DFT results

- Al segregated at the Σ3 (111)[1-10] symmetric tilt grain boundary in fcc Cu, 0.66 nm² per solute atom: r²SCAN (remark: this method missed its lab check) segregation energy from a substitutional site in bulk Cu (negative if bound) (most stable site) 0.00 eV